Simulation summary

- 4H-SiC, H in an interstitial position next to N in an interstitial position, 4H polytype, charge +1, spin 1/2, about Cs symmetry, nucleus: C with 4 Si at 1.85 to 1.91 Å, 3.73 Å from the atom with the most spin, mean of 2 alike: HSE06 isotropic HFCC for ¹³C 16.2 MHz, ¹³C anisotropic hyperfine parameter b (A∥ = a + 2b) 4.55 MHz, Voronoi spin population of the atom 0.041 electrons, site-projected net spin of s character (PAW sphere) 0.003 electrons, atomic p spin population ρ$_p$ (PAW sphere) 0.024 electrons